Simulation summary

1. Ba$_4$Ir$_3$TaO$_{12}$ [R$\bar{3}$m, No. 166], (01$\bar{1}$2) slab, Ba termination above O: DFT (r2SCAN) surface formation energy 1.1 J/m²
2. Y$_2$CuO$_4$ [Cmce, No. 64], (100) slab, half a plane of CuO$_2$ termination above Y: DFT (r2SCAN) surface formation energy 1.4 J/m²